Computed values

[rev-vdW-DF2] CH2 on Si-terminated CoSi2(111) (remark: this method missed its lab check): formation energy ΔE_f with respect to gaseous CH4 and H2 = 0.79 eV
[RPBE ΔSCF on r2SCAN+rVV10 geometries] clean (0001) surface of ruthenium, surface Ru atom (bonded to 9 Ru, and to O and C of the adsorbate; level with the adsorbate-free surface's top heavy atom; one of 3 alike) beside intact adsorbed W(CO)6, areal coverage of 0.99 per square nanometer (remark: its lab check passed, but had no case like this; at best metastable, as a reacted form is lower): Ru 3d5/2 core-electron binding energy (CEBE) from E_F on a scale anchored to one measured line = 279.88 eV, Ru 3d5/2 chemical shift referenced to the substrate's own Ru 3d5/2 line = -0.12 eV